{"formula": "(010)-oriented ScNbO4 surface", "sg": "C2/c", "case": "10.5 Å thick layer", "xc": "vdW-DF2", "remark": "doubtful: the cells may differ in a second way, such as a distortion that only some of them made, so their differences needn't come from the stated change", "electron affinity χ [eV]": 3.38}
{"formula": "RhNbO4", "case": "thin (001)-oriented layer, ~13 Å thick, indexed on the ordered crystal's axes, outermost O replaced by S", "xc": "HSE06", "electron affinity χ [eV]": 5.29}
{"formula": "(110)-oriented ordered NaCl0.8Br0.2 surface", "sg": "C2/m", "case": "11.4 Å thick layer", "xc": "v2-sregTM", "electron affinity χ [eV]": 1.96}
{"formula": "Cu2CrS4", "case": "neutral Cu-on-S antisite in a sheet, 28-atom cell", "xc": "N12-SX", "remark": "doubtful", "electron affinity χ [eV]": 4.64}
{"formula": "K2BaCd2Te4", "sg": "C2/m", "case": "(010) surface, 4.6 Å film", "xc": "HISS", "electron affinity χ [eV]": 2.35}
{"formula": "(11-20)-oriented ordered Ga0.6Al0.4P0.8Sb0.2 surface", "sg": "R3m", "case": "7.9 Å thick layer", "xc": "r2SCAN", "electron affinity χ [eV]": 4.10}
{"formula": "ordered W0.5Mo0.5SSe", "sg": "Pmc2_1", "case": "two-dimensional structure, thickness 1 layer", "xc": "LDA", "electron affinity χ [eV]": 4.16}
{"formula": "CsHg2GaSe4", "sg": "I222", "case": "(001) surface, 13.7 Å film", "xc": "MS0", "electron affinity χ [eV]": 3.82}
{"formula": "(100)-oriented Cs2CuAuCl6 surface", "sg": "I4/mmm", "case": "10.7 Å thick layer", "xc": "optB88-vdW", "electron affinity χ [eV]": 5.25}
{"formula": "LaCN2F", "case": "(110) film, about 13 Å thick (on the ordered crystal's own axes), with H for the outermost F", "xc": "HSEsol", "electron affinity χ [eV]": 2.10}
{"formula": "SnS2", "case": "two-dimensional structure", "xc": "HSEsol", "electron affinity χ [eV]": 5.02}
{"formula": "(11-20)-oriented Na2LiCoH6 surface", "sg": "P-3m1", "case": "10.0 Å thick layer", "xc": "TM", "electron affinity χ [eV]": 2.78}
{"formula": "Li6S2Se", "sg": "I4/mmm", "case": "(101) surface, 11.9 Å film", "xc": "HSE06", "electron affinity χ [eV]": 1.36}
{"formula": "In2Sb4Te9", "sg": "Cm", "case": "two-dimensional structure, thickness 1 layer", "xc": "sX-LDA", "remark": "doubtful", "electron affinity χ [eV]": 4.79}
{"formula": "LiTlCl4", "sg": "C2/m", "case": "two-dimensional structure, 3 ML", "xc": "HSE06+D3", "electron affinity χ [eV]": 5.42}
{"formula": "Cs2TiBr5I", "sg": "I4mm", "case": "(100) surface, 15.3 Å film", "xc": "vdW-DF3-opt2", "electron affinity χ [eV]": 4.89}